Simulation summary

crystal & symmetry & theory & result \\
\hline
ordered MgTe0.25Se0.75 & No. 160 & HSE06 hybrid DFT & computed lowest direct bandgap 2.46 eV; computed electronic band gap Eg with SOC included 2.16 eV \\
Bi3Ga2IrO9 & No. 2 & HSE06+D3 & total magnetic moment per atom 0.00 μB per atom \\
Tl2Ce4O11 & No. 14 & r2SCAN meta-GGA & total magnetic moment per atom 0.00 μB per atom \\
HP1-SiS2 & - & r2SCAN, without spin-orbit coupling, averaged at 300 K, over all directions & mean hole effective mass mh* 2.59 m_0 \\
RbYTeSe(11-20) surface & No. 160 & r2SCAN meta-GGA & E_surf 0.50 J m⁻² \\
Rb8H3S & No. 166 & r2SCAN+rVV10 & total magnetic moment per atom 0.00 μB per atom \\
ScZr4N & No. 15 & r2SCAN meta-GGA & formation energy -0.67 eV atom⁻¹ \\
In2GaN3 & No. 36 & G0W0 with spin-orbit coupling & computed E_gap 1.32 eV \\